According to r²SCAN+rVV10, H₅Hg₂Zr₃ (space group P4/nmm) has a heat of formation of -0.49 eV per atom. At the r2SCAN level, the (103) face of H₂Hf₂Pd (space group I4/mmm) shows a work function φ of 4.02 eV.